Computed values

orthorhombic AuKRbP (Ama2), neutral hydrogen at an interstitial site (Hᵢ), 32-atom supercell, referenced to the pure elements / hybrid DFT (HSE06) (remark: doubtful: it includes the strain energy of another functional's geometry) / formation enthalpy: 1.12 eV